Computed values

| compound | space group | functional | remark | result |
|---|---|---|---|---|
| SnGeSTe | Pm, No. 6 | HSE06 | - | calculated lowest direct band-gap energy E$_{dir}$ 1.069 eV; directionally averaged hole effective mass (harmonic mean) 0.254 m_0 |
| SrPdSb | P63/mmc | HSE06 | - | volume 28 Å^3/atom |
| intermetallic LaAg$_{2}$Pb$_{2}$ | I4/mmm, No. 139 | PET-MAD-S 1.6 (machine-learned potential) | without LO-TO splitting | highest optical phonon frequency at Γ 134 cm-1 |
| tin titanium chloride SnTiCl$_{6}$ | Fm$\bar{3}$m, No. 225 | rSCAN | - | enthalpy of formation -1.5 eV/atom |